Simulation summary

HSE06 at r²SCAN's lattice gives Sn on Ga's site next to interstitial N in wurtzite GaN (space group P63mc) (charge 0, C1 but nearly Cs symmetry) a bond length r(N–N) in the defect center of 1.538 Å.
optB88-vdW on rev-vdW-DF2 geometries gives an ordered monolayer of the amine C4H11N (R-NH2 → RNH2*, R = butyl) on Ag(111) (clean surface) (5.56 molecules/nm², 2 per cell) (remark: this kind of calculation missed its lab check; such changes were mostly too negative; noisy by about 0.05 eV; not every molecule is bonded to the surface) an overlayer-induced change in work function ΔW of -1.84 eV.
rev-vdW-DF2//r²SCAN+rVV10 gives the removal of one surface atom as AuH(g) on Au(100) slab, initially bare, with H surface coverage of 23.8 atoms per square nanometre (in-plane supercell area: 1.34 nm2) (remark: not checked against measurements; a rebuilt layer, which a real surface needn't reach; an upper bound) a minimum removal energy over the sites sampled, any ligands coming from the surface of 2.11 eV.
PBEsol ΔSCF on HSE06 geometries gives a Zr atom (bonded to 6 O at 1.97 to 2.48 Å; 2.2 Å from the defect's centre; 1.5 Å into the orthorhombic Hf0.5Zr0.5O2 from the interface) at an O vacancy with added 2 H (charge +4; 0.7 Å into the amorphous SiO2 from the interface) in a stack of Hf0.5Zr0.5O2 (orthorhombic, (100) orientation) on SiO2 (amorphous) (remark: atoms' shifts narrowly missed their lab check; one small model of the interface; the alloy is an ordered stand-in; the passivant doesn't stay bonded at the defect; a final state kept from drawing electrons into an empty level) an EB(Zr 3d, with defect) − EB(Zr 3d, same atom without defect) of 1.70 eV, a Zr 3d core-level shift in the initial-state approximation, with respect to the same atom in the absence of the defect of 1.81 eV and a final-state term of ΔEB(Zr 3d) relative to the same atom in the defect-free model of -0.11 eV.